{"compound": "Ba5CaSi12", "space_group": "No. 12", "system": "widely separated impurity pair", "method": "r²SCAN", "minimum Ca–Ca separation [Å]": 6.552}